When InCd3Ga2Zr10 [Fmm2] is calculated with DFT (PBEsol), the density of electronic states g(E) within roughly 0.4 eV on either side of the Fermi level is 1.179 states/eV per atom and the mixing energy relative to Zr5GaCd2 and Zr5GaIn2 in the I4/mcm structure is -0.203 meV atom⁻¹.
We ran DFT (r2SCAN) on Au3Ag4In5 [Cm] and found that its density of electronic states g(E) within roughly 0.4 eV on either side of the Fermi level is 0.271 states/eV per atom.
We ran WC on Ba3Cu4Sb4 [C2/m] and found that its density of electronic states g(E) within roughly 0.4 eV on either side of the Fermi level is 0.239 states/eV per atom.
We ran r2SCAN+SOC on SnPt7 [Fm-3m] and found that its density of electronic states g(E) within roughly 0.4 eV on either side of the Fermi level is 0.911 states/eV per atom.
When a neutral N interstitial in Ta2V3Co [R-3m] (24-atom cell) is calculated with hybrid DFT (HSE06), the density of electronic states g(E) within roughly 0.4 eV on either side of the Fermi level is 0.633 states/eV per atom.
We ran HISS on a neutral Ti-site vacancy (VTi) in Ga4Nb2Ti [I4/mmm] (28 atoms/cell) and found that its density of electronic states g(E) within roughly 0.4 eV on either side of the Fermi level is 0.321 states/eV per atom.
We ran optB88-vdW on a neutral P-on-Sb antisite defect (PSb) in AlInPSb [P3m1] (36 atoms/cell) and found that its density of electronic states g(E) within roughly 0.4 eV on either side of the Fermi level is 0.090 states/eV per atom.
When Sn2V2S5Se3 [Cm] is calculated with r2SCAN+D3(BJ), the density of electronic states g(E) within roughly 0.4 eV on either side of the Fermi level is 0.372 states/eV per atom, the spin polarization ratio near the Fermi energy is 68.18 % and the maximum spin magnetic moment on a single atom is 1.254 μB.